According to r²SCAN, calcium palladium hydride (CaPdH) (Cmcm) has a magnetic moment per atom of 0.0 μ_B/atom.

According to r²SCAN, Ni2BeSi2 (P3m1) has a magnetic moment per atom of 0.0 μ_B/atom.

At the r2SCAN+rVV10 level, LaZnAsTe (R3m) shows a magnetic moment per atom of 0.0 μ_B/atom.

According to r²SCAN, intermetallic Ni₂CuBe₂ (I4mm) has a magnetic moment per atom of 0.0 μ_B/atom.

According to r²SCAN, F₂HLi₃Pd (P-6m2) has a magnetic moment per atom of 0.0 μ_B/atom.

According to r²SCAN, sodium manganese zinc germanide (NaMnZnGe₂) (P4/nmm) has a magnetic moment per atom of 0.0 μ_B/atom.

According to r²SCAN, Sc2Ni4PbSn (P4/mmm) has a magnetic moment per atom of 0.0 μ_B/atom.

At the r²SCAN level, lanthanum nickel antimonide (LaNiSb₃) (I4mm) shows a magnetic moment per atom of 0.0 μ_B/atom.

At the r2SCAN+rVV10 level, trilithium niobate (P2₁/m) shows a magnetic moment per atom of 0.0 μ_B/atom.

At the r²SCAN level, diniobium pentoxide (Amm2) shows a magnetic moment per atom of 0.0 μ_B/atom.

According to PBEsol, RaBa3N (Cmcm) has a magnetic moment per atom of 0.0 μ_B/atom.

At the r²SCAN level, intermetallic CsPd₂Bi₂ (I4/mmm) shows a magnetic moment per atom of 0.0 μ_B/atom.

At the r2SCAN+D4 level, F₄HN (P2₁) shows a magnetic moment per atom of 0.0 μ_B/atom.

At the r²SCAN level, strontium gold nitride (SrAuN) (F-43m) shows a magnetic moment per atom of 0.0 μ_B/atom.

At the r²SCAN level, intermetallic Li₂Tl₂In (I4/mmm) shows a magnetic moment per atom of 0.0 μ_B/atom.

According to rev-vdW-DF2, sodium sulfhydrate (P2₁/m) has a magnetic moment per atom of 0.0 μ_B/atom.

According to r²SCAN, FeSbTe (P2₁/c) has a magnetic moment per atom of 0.0 μ_B/atom.

At the PBE level, rhodium palladium arsenide (RhPdAs) (P-62m) shows a magnetic moment per atom of 0.0 μ_B/atom.

At the r2SCAN+rVV10 level, barium arsenide (BaAs₃) (C2/m) shows a magnetic moment per atom of 0.0 μ_B/atom.

According to r2SCAN+rVV10, SrGaZrN3 (R3m) has a magnetic moment per atom of 0.0 μ_B/atom.

At the r²SCAN level, intermetallic LuPt₂Au (I-4m2) shows a magnetic moment per atom of 0.0 μ_B/atom.

At the r2SCAN+rVV10 level, LiMn2O3(OH)3 (Cm) shows a magnetic moment per atom of 0.0 μ_B/atom.

At the PBE level, rhodium aluminum silicide (Rh₂AlSi) (Fm-3m) shows a magnetic moment per atom of 0.0 μ_B/atom.

According to r²SCAN, zirconium monosilicide (Fm-3m) has a magnetic moment per atom of 0.0 μ_B/atom.